Computed values

With DFT (LDA), we obtain for ML NbOF2 (structure type: NbOI2) (optimized from a polar starting geometry) (remark: the same calculation in r2SCAN+rVV10 missed its lab check; rough, as the gap is nearly or fully closed; it has no polar well; another form is lower than the polar one) a polar displacement of the metals along the metal-oxygen chain axis of 0.007 Å.